Computed values

When GeMoO2 (#166) (uniaxial [11-20] strain of -1%) is calculated with r²SCAN (remark: without LO-TO splitting), the highest zone-center phonon is 589 cm-1.